Simulation summary

At the GGA-PBE level, PdNi [Pmmn, orthorhombic] shows a magnetic moment of 0.53 μ_B/atom.
According to GGA-PBE, TiTaNbCo9 [Amm2, orthorhombic] (-1% uniaxial deformation along [100]) (remark: doubtful) has an electron spin polarization in an energy window around E_F of -48.15 %.
According to HSE06@PBE, HfSn3O8 [P-4m2, tetragonal] (P = 8 GPa) has a computed lowest direct bandgap of 3.025 eV.
According to rVV10, ordered Ge0.5Sn0.5S1.5Se0.5 [P3m1, trigonal] has a theoretical density of 4.440 g/cc, an average nearest-neighbor distance of 2.581 Å, an a-axis lattice constant of 3.669 Å, a unit-cell parameter c of 11.76 Å and an average of the 6 shortest interatomic distances from the Ge site of 2.571 Å.
At the GGA-PBE level, MnSnNP [P3m1] (-1% uniaxial strain along [1-100]) shows a DOS within ~0.2 eV of E_F of 0.497 states/eV per atom, a Fermi-surface average of v_F of 3.207 10⁵ m/s, an electron spin polarization in an energy window around E_F of -21.78 % and a maximum atom-resolved spin moment of 2.443 μB.
At the GGA-PBE level, WNb2CN2 [Immm, orthorhombic] shows a volume per atom of 10.7 Å3/atom.
At the SevenNet-l3i5+D3(BJ) (machine-learned potential) level, Na2ZnHfO4 [C2/m, monoclinic] (under +3.6% shear between [010] and [100]) shows a strain energy per atom of 2.243 meV per atom and a τ_shear of 1.727 GPa.
At the PBE+U level, LiAgMnF4 [P4_122, tetragonal] shows a magnetic moment of 0.71 μ_B/atom.
According to LDA, Cu3Ti-type Cu3Sn (remark: doubtful: it includes the strain energy of another functional's geometry) has an enthalpy of formation of 0.00 eV per atom. Experimentally, it has a formation enthalpy of -32.8 kJ/mol (orthorhombic Cu3Ti type).
At the TPSS level, Au (P = 8 GPa) shows a DOS within ~0.2 eV of E_F of 0.274 states/eV per atom, a Fermi-surface average of v_F of 13.73 10⁵ m/s, a direction-averaged ω_p of 9.094 eV and a bulk resistivity × MFP, directional mean of 8.280 10⁻¹⁶ Ω m². Measurements on Au (Fm-3m) at ambient pressure find a plasma energy of 9.1 eV (Drude model parameter).
According to BLYP, KNiS6I [P312, trigonal] has a computed bandgap energy of 0.00 eV.
At the GGA-PBEsol level, CdMnSe2 [C2/m, monoclinic] ((010)-plane biaxial strain: +0.5%) shows a distance from Se to its farthest first-shell neighbor of 2.841 Å and a strain along the (010) plane normal of -0.536 %.
According to GGA-PBE, MnFeNi6 [Fm-3m] has a DOS within ~0.2 eV of E_F of 0.730 states/eV per atom, an electron spin polarization in an energy window around E_F of -36.46 % and a maximum atom-resolved spin moment of 3.106 μB.
At the PBE+D3(BJ) level, CdIn4As4Te [R3m, rhombohedral] (remark: doubtful: it includes the strain energy of another functional's geometry) shows an enthalpy of formation of -0.17 eV per atom.
At the PET-OMat-S (machine-learned potential) level, MgNi2Ga [Fm-3m] shows a bulk modulus K of 123 GPa.
At the PET-OMat-S+D3(BJ) (machine-learned potential) level, AlBNAs [P-6m2] shows a lowest ω_opt(Γ) (< 0 if imaginary) of -127.1 cm^-1.